r2SCAN predicts that a Pb-for-Al substitution (site 3 of 3) in Sc2GaAl3N6 (P4mm) (1 out of 12) has a substitution energy of 6.76 eV.